Simulation summary

According to r²SCAN, RuSi₂O₆ (space group No. 136) has a magnetization M of 0.00 μB per atom.

According to r²SCAN+rVV10, SnLu₂O₄ (space group No. 15) has a magnetization M of 0.00 μB per atom.

At the r²SCAN level, Zn₃FeTi₂ (space group No. 194) shows a magnetization M of 0.06 μB per atom.

According to r²SCAN, InMgSiN₃ (space group No. 20) has a magnetization M of 0.00 μB per atom.

At the r²SCAN+rVV10 level, TiAu₂CuSe₄ (space group No. 11) (remark: the magnetic order is undecided) shows a magnetization M of 0.00 μB per atom.

At the r²SCAN+rVV10 level, Ge3SiTe5 (space group R-3m) shows a magnetization M of 0.00 μB per atom.

At the r²SCAN+U+rVV10 level, Sn₂CoO₂F₃ (space group No. 14) shows a magnetization M of 0.00 μB per atom.

According to r²SCAN, Ca4Mg3H14 (space group P-62m) has a magnetization M of 0.00 μB per atom.

According to r²SCAN+rVV10, CuFrTe₃Se (space group No. 19) has a magnetization M of 0.00 μB per atom.

At the r²SCAN+rVV10 level, BiAlSe2F4 (space group Cmme) shows a magnetization M of 0.00 μB per atom.

At the r²SCAN+U level, Mn₂Sr₅O₉ (space group No. 12) shows a magnetization M of 0.00 μB per atom.

According to r²SCAN+rVV10, MgRu2Se5 (space group Pca21) has a magnetization M of 0.00 μB per atom.

According to r²SCAN+U, FeF₄ (space group No. 141) has a magnetization M of 0.00 μB per atom.

At the r²SCAN level, Sc4ZrN2 (space group P63/mmc) shows a magnetization M of 0.00 μB per atom.

At the r²SCAN level, GdNbSiN4 (space group P21/c) shows a magnetization M of 0.00 μB per atom.

At the r²SCAN level, Lu₄O₅ (space group No. 87) shows a magnetization M of 0.00 μB per atom.

At the r²SCAN level, Fe₃Sr₂O₆Te (space group No. 121) shows a magnetization M of 0.00 μB per atom.

At the r²SCAN+U level, NbNi₂O₅ (space group No. 2) shows a magnetization M of 0.38 μB per atom.

At the r²SCAN+rVV10 level, HfLaSbO₆ (space group No. 15) shows a magnetization M of 0.00 μB per atom.

At the r²SCAN level, LaV₃SiBi (space group No. 38) (remark: the magnetic order is undecided) shows a magnetization M of 0.13 μB per atom.

According to r²SCAN, Co5Al (space group Cmmm) has a magnetization M of 1.49 μB per atom.

At the BEEF-vdW level, Ga₅Fe₆Nb (space group No. 65) shows a magnetization M of 0.00 μB per atom.

At the r²SCAN level, Ba2YO4 (space group I4/mmm) shows a magnetization M of 0.14 μB per atom.

At the r²SCAN+rVV10 level, Cu2SnO5 (space group P21/c) shows a magnetization M of 0.00 μB per atom.